Calculated properties

At the DFT-r2SCAN level, a (0001) slab of Pd12Cu6Ga (R-3) shows a r2SCAN molecular adsorption energy of H2O of -0.40 eV.
At the DFT-r2SCAN level, a (110) slab of Ta2NbOs (Fm-3m) shows a r2SCAN molecular adsorption energy of H2O of -0.88 eV.
According to DFT-r2SCAN, the (100) surface of FeCoSi2 (P21) has a r2SCAN molecular adsorption energy of H2O of -0.65 eV.
At the DFT-r2SCAN level, the (001) surface of Ta4NbC4 (I4/m) shows a r2SCAN molecular adsorption energy of H2O of -0.70 eV.
At the DFT-r2SCAN level, a (001) slab of GdRuIn5 (P4/mmm) shows a r2SCAN molecular adsorption energy of H2O of -0.88 eV.
At the DFT-r2SCAN level, the (10-11) surface of HfTi2 (P6/mmm) shows a r2SCAN molecular adsorption energy of H2O of -1.08 eV.
According to DFT-r2SCAN, a (100) slab of daubréelite (FeCr2S4) has a r2SCAN molecular adsorption energy of H2O of -0.97 eV.
According to DFT-r2SCAN, a (111) slab of CuSn4S8 (F-43m) has a r2SCAN molecular adsorption energy of H2O of -0.33 eV.
According to DFT-r2SCAN, the (111) surface of Cu15Si4 (I-43d) has a r2SCAN molecular adsorption energy of H2O of -0.63 eV.
According to DFT-r2SCAN, the (201) surface of V2FeB2 (P4/mbm) has a r2SCAN molecular adsorption energy of H2O of -0.89 eV.
According to DFT-r2SCAN, a (110) slab of CaLa2Sb2 (I4/mmm) has a r2SCAN molecular adsorption energy of H2O of -1.01 eV.
According to DFT-r2SCAN, a (110) slab of Mn5B3 (I4/mcm) has a r2SCAN molecular adsorption energy of H2O of -0.82 eV.
At the DFT-r2SCAN level, a (103) slab of HfTi2N3 (Immm) shows a r2SCAN molecular adsorption energy of H2O of -0.75 eV.
At the DFT-r2SCAN level, the (0001) surface of Ni2Si3 (P63/mmc) shows a r2SCAN molecular adsorption energy of H2O of -0.36 eV.
According to DFT-r2SCAN, a (11-1) slab of Ba2Rh2In (C2/c) has a r2SCAN molecular adsorption energy of H2O of -0.91 eV.
At the DFT-r2SCAN level, a (110) slab of Li15Ge4 (I-43d) shows a r2SCAN molecular adsorption energy of H2O of -1.13 eV.